Simulation summary

- adsorbed NO on the O-terminated TiN(111) surface, where O fully occupies the next N layer and every third O carries one H, molecular adsorption, coverage 1.08 nm⁻²: rev-vdW-DF2 (remark: not checked against measurements; an idealized termination; a bond of the surface opens) Ead (negative values indicate attraction to the surface) -1.85 eV
- H/Si(001)-(2×1), band of the symmetric B-H stretch of BH2 bonded to two Si (one mode per cell) at the reacting site after the step BH3(g) + H* → BH2* + H2(g) (at a surface Si atom), 2.4 nm² surface cell: PBEsol (remark: the product may have lower forms) ν̃_harm 2419 cm^-1